{"formula": "HfVPtSe6", "sg": "P3m1, No. 156", "xc": "PBE", "calculated band gap [eV]": 0.00}
{"formula": "GeSiO4", "sg": "Cmmm", "xc": "PBE", "volume [Å³/atom]": 8.9}
{"formula": "SnGeSi2O8", "sg": "Cmm2, No. 35", "xc": "optB86b-vdW", "electron effective mass [m_e]": 0.32}
{"formula": "Ga2NP", "sg": "P3m1, No. 156", "case": "pressure: 2.5 GPa", "xc": "PBEsol", "lattice constant a [Å]": 3.475, "lattice constant c [Å]": 5.808, "density [g/cm³]": 5.043, "mean distance to the nearest neighbour [Å]": 2.051, "shortest distance from N to its first shell of neighbours [Å]": 1.945, "longest distance from N to its first shell of neighbours [Å]": 2.076}
{"formula": "YSc4GaN6", "sg": "Cm, No. 8", "case": "biaxial ε∥ = +1%, (100) plane", "xc": "PET-OMat-S (machine-learned potential)", "energy relative to the unstrained cell [meV/atom]": 2.867, "mean in-plane stress, positive in tension [GPa]": 3.846}
{"formula": "indium", "sg": "P6/mmm, No. 191", "xc": "SCAN", "density of states within about 0.2 eV of the Fermi level [states/eV per atom]": 0.454}
{"formula": "Ga3AlN4", "sg": "P3m1, No. 156", "case": "biaxial ε∥ = +2.4%, (10-10) plane", "xc": "HSE06@PBE", "calculated band gap [eV]": 3.19, "observed": "Al0.25Ga0.75N (alloy, amorphous): optical gap = 4.1 eV (film, from transmission cutoff near 300 nm, UV-visible transmission)"}
{"formula": "Cs4Cl3Br", "sg": "Pmmm, No. 47", "xc": "LDA", "lattice constant a [Å]": 4.021, "lattice constant b [Å]": 5.697, "lattice constant c [Å]": 11.36, "density [g/cm³]": 4.582, "mean distance to the nearest neighbour [Å]": 3.448}